Calculated properties

stannite Cu2ZnSiTe4 (I-42m), Re substituting for Cu, 1 in 10; r2SCAN+rVV10 (remark: doubtful); substitution energy: 3.98 eV